DFT results

HfTi<sub>2</sub>N (space group Cmmm, orthorhombic)
functional: LDA
average volume per atom: 14 Å³/atom

Mg<sub>3</sub>BeSTe<sub>3</sub> (space group R3m, rhombohedral)
functional: r2SCAN
hole conductivity effective mass (directional harmonic mean): 0.570 m_e

Cs2NaInBr4 (space group P2/m)
functional: PBEsol
average volume per atom: 38 Å³/atom

ScAlO<sub>3</sub> (space group P2<sub>1</sub>/m, monoclinic), +3% (100) biaxial strain, out-of-plane dimension fixed
functional: r2SCAN
lowest zone-centre optic mode frequency (negative when imaginary): 126.5 cm^-1
direction-averaged optical dielectric constant: 3.330
orientationally averaged refractive index in the long-wavelength limit: 1.825

TiV<sub>2</sub>C (space group Cmcm, orthorhombic)
functional: r2SCAN+SOC
ΔE<sub>f</sub>: -0.5 eV atom⁻¹

MgCd3SeTe3 (space group Pmm2)
functional: PBEsol
average electron effective mass: 0.08 m_e

SrZrPb<sub>2</sub>O<sub>7</sub> (space group C2, monoclinic)
functional: r2SCAN
average electron effective mass: 0.39 m_e

Pb<sub>4</sub>SnSTe<sub>4</sub> (space group R-3m, rhombohedral)
functional: B3PW91
calculated E<sub>g</sub>: 1.0 eV

ZnZr<sub>3</sub> (space group Pmm2, orthorhombic)
functional: PET-OMat-S (machine-learned potential)
average volume per atom: 21 Å³/atom

Ti<sub>3</sub>Cu<sub>2</sub>Al<sub>3</sub> (space group P3m1, trigonal)
functional: PBEsol
bulk modulus: 110 GPa

TiAgF<sub>6</sub> (space group P-1, triclinic)
functional: PBEsol
calculated E<sub>g</sub>: 0.2 eV

YLu3Sb2Te2 (space group Cm)
functional: optPBE-vdW
remark: doubtful: it includes the strain energy of another functional's geometry
ΔE<sub>f</sub>: -1.1 eV atom⁻¹

TaPt<sub>2</sub>Se<sub>4</sub>Te<sub>2</sub> (space group C2/m, monoclinic)
functional: HSE06
density of states within about 0.2 eV of the Fermi energy: 0.595 states/eV per atom

LiCaCO<sub>3</sub>F (space group P-6m2, hexagonal)
functional: G0W0+BSE
E<sub>B</sub> of the lowest-lying direct exciton: 1.913 eV
n at 589 nm including e–h interaction: 1.573

K<sub>2</sub>InScS<sub>4</sub> (space group P-3m1, trigonal)
functional: r2SCAN
calculated E<sub>g</sub>^dir: 2.572 eV

MoSi2-type Ti<sub>2</sub>Pd (space group I4/mmm, tetragonal), -0.75% [100] uniaxial strain
functional: r2SCAN
lowest zone-centre optic mode frequency (negative when imaginary): 151.9 cm^-1

In2GaAl2As5 (space group Imm2)
functional: PBEsol
hole conductivity effective mass (directional harmonic mean): 0.102 m_e
G<sub>H</sub>: 33.89 GPa
E<sub>VRH</sub>: 86.52 GPa
ν<sub>H</sub>: 0.276
empirically estimated Vickers hardness: 5.118 GPa

K3Ag3Sb2 (space group R-3m)
functional: PBEsol
ΔE<sub>f</sub>: -0.3 eV atom⁻¹

rhombohedral Bi<sub>2</sub>Te<sub>3</sub> (space group R-3m, rhombohedral), under 1.5 GPa
functional: TASK
calculated E<sub>g</sub>: 0.9 eV
measured: Bi2Te3 (tetradymite-type, R-3m) at ambient pressure: band gap = 0.13 eV (300 K)

Ti<sub>4</sub>NbWAl<sub>6</sub> (space group C2/m, monoclinic)
functional: r2SCAN
average volume per atom: 16 Å³/atom

Ag<sub>4</sub>ZrTe<sub>3</sub>S (space group Cm, monoclinic)
functional: LDA
average electron effective mass: 0.36 m_e

TiMoSi<sub>2</sub> (space group Pmm2, orthorhombic)
functional: MS1
average volume per atom: 15 Å³/atom

LaNiCuGa (space group R3m, rhombohedral)
functional: r2SCAN
ΔE<sub>f</sub>: -0.4 eV atom⁻¹

Hf2RhZn (space group P4/mmm)
functional: PBEsol
density of states within about 0.2 eV of the Fermi energy: 0.577 states/eV per atom
Fermi velocity averaged over the Fermi surface: 4.339 10⁵ m/s
G<sub>H</sub>: 48.06 GPa
E<sub>VRH</sub>: 130.6 GPa
elastic modulus C<sub>11</sub>: 204.8 GPa
elastic modulus C<sub>12</sub>: 145.7 GPa

K<sub>3</sub>NaMoWO<sub>8</sub> (space group P3m1, trigonal), +0.5% [11-20] uniaxial strain
functional: SCAN0
calculated E<sub>g</sub>^dir: 7.400 eV

NbMo5 (space group Cmmm)
functional: r2SCAN
density of states within about 0.2 eV of the Fermi energy: 0.500 states/eV per atom

Mg<sub>2</sub>ScPd<sub>3</sub> (space group P4/mmm, tetragonal), uniaxial [110] strain of +3%, laterally clamped
functional: HSE06
lowest zone-centre optic mode frequency (negative when imaginary): 78.17 cm^-1

Zr6RuIn2 (space group P-62m)
functional: HSE06
bulk modulus: 106 GPa

As<sub>2</sub>Se<sub>3</sub> (space group C2/m, monoclinic), -1% [010] uniaxial strain
functional: MACE-MPA-0+D3(BJ) (machine-learned potential)
remark: without LO-TO splitting
maximum zone-center phonon frequency (no LO-TO splitting): 243 cm^-1

BaP2O6 (space group P-31m), on the lattice of RaP2O6
functional: HSE06
calculated E<sub>g</sub>: 6.1 eV

Sc<sub>2</sub>CuPd (space group Fm-3m, cubic)
functional: r2SCAN
lowest zone-centre optic mode frequency (negative when imaginary): 77.77 cm^-1
λ<sub>e</sub>-ph: 0.431
electron mean free path at 300 K: 5.305 nm

CsK<sub>2</sub>OCl (space group P4/mbm, tetragonal)
functional: SevenNet-l3i5 (machine-learned potential)
average volume per atom: 32 Å³/atom